DFT results

At the harmonic transition-state theory on optB88-vdW//rev-vdW-DF2 level, CH$_3$CHCH$_2$* → CH$_3$CHCH* + H* on Mo(321) (remark: the same calculation in rev-vdW-DF2 missed its lab check on barriers) shows a 200 °C forward rate constant, log10(k/s⁻¹) of 6.5, a 300 °C forward rate constant, log10(k/s⁻¹) of 7.7, a 400 °C forward rate constant, log10(k/s⁻¹) of 8.5, a log10 of the site-normalized backward rate constant in s⁻¹ at unit coverages, 300 °C of 3.7 and a log10 γ at 300 °C, γ = reaction probability per gas-surface collision of 0.0.
According to harmonic transition-state theory on RPBE//rev-vdW-DF2, the reaction SiCl2* → SiCl* + Cl* on Ru(0001) has a 200 °C forward rate constant, log10(k/s⁻¹) of 11.4, a 300 °C forward rate constant, log10(k/s⁻¹) of 11.7, a 400 °C forward rate constant, log10(k/s⁻¹) of 11.8, a log10 of the site-normalized backward rate constant in s⁻¹ at unit coverages, 300 °C of 5.6 and a log10 γ at 300 °C, γ = reaction probability per gas-surface collision of 0.0.